Calculated properties

CHGNet 0.3.0+D3(BJ) (machine-learned potential) predicts that InS in C2/m, monoclinic ((010) plane strained biaxially by +1%) (remark: doubtful: it relaxed to a cell whose proportions differ from the given one's by over 8%) has an energy relative to the unstrained cell of 0.529 meV/atom and a mean in-plane stress, positive in tension of 0.348 GPa.

PET-OMat-S (machine-learned potential) gives a sheet of PbBr2 (+4.8% biaxial strain in its plane) an energy relative to the unstrained cell of 15.23 meV/atom and a mean in-plane stress, positive in tension of 0.806 N/m.

r2SCAN+D3(BJ) gives β-Li$_{2}$SO$_{4}$ in P2$_{1}$/c, monoclinic (uniaxially strained by -2.25% along [010]) an energy relative to the unstrained cell of 0.982 meV/atom and a uniaxial stress, positive in tension of -1.218 GPa.

MACE-MPA-0+D3(BJ) (machine-learned potential) gives ordered Mo$_{0.25}$W$_{0.75}$S$_{2}$ in Imm2, orthorhombic ((001) plane strained biaxially by -1.6%) an energy relative to the unstrained cell of 5.092 meV/atom and a mean in-plane stress, positive in tension of -2.960 GPa.

DFT-PBE gives Sn2Si6C7Ge in P3m1 (+0.8% biaxial strain in the (0001) plane) (remark: doubtful) an energy relative to the unstrained cell of 1.756 meV/atom.

PET-OMAD-S (machine-learned potential) predicts that Ga$_{2}$NP in P3m1, trigonal ((0001) plane strained biaxially by -3.6%) has an energy relative to the unstrained cell of 27.11 meV/atom and a mean in-plane stress, positive in tension of -8.279 GPa.

MACE-MPA-0 (machine-learned potential) predicts that LaNbO4 in I41/a (+1.5% biaxial strain in the (001) plane) has an energy relative to the unstrained cell of 4.235 meV/atom and a mean in-plane stress, positive in tension of 3.048 GPa.

MACE-MPA-0 (machine-learned potential) predicts that ReO3-type WO$_{3}$ (uniaxially strained by +2% along [001]) has an energy relative to the unstrained cell of 8.965 meV/atom and a uniaxial stress, positive in tension of 9.716 GPa.

DFT (r2SCAN) gives CaCO$_{3}$ in Pnma, orthorhombic (biaxially strained by +2.4% in the (001) plane, cell otherwise fixed) an energy relative to the unstrained cell of 7.112 meV/atom and a mean in-plane stress, positive in tension of 4.107 GPa.

SevenNet-l3i5+D3(BJ) (machine-learned potential) gives AlAsO$_{4}$ in P3$_{1}$21, trigonal ((0001) plane strained biaxially by +4.5%) an energy relative to the unstrained cell of 10.18 meV/atom and a mean in-plane stress, positive in tension of 2.459 GPa.

GFN1-xTB (tight binding) predicts that SnPb$_{4}$Se$_{5}$ in R$\bar{3}$m, rhombohedral ((0001) plane strained biaxially by +0.5%) has an energy relative to the unstrained cell of 0.343 meV/atom and a mean in-plane stress, positive in tension of 0.435 GPa.

SevenNet-l3i5 (machine-learned potential) gives RuCo3 in R-3m (-2% biaxial strain in the (0001) plane) an energy relative to the unstrained cell of 13.97 meV/atom and a mean in-plane stress, positive in tension of -9.953 GPa.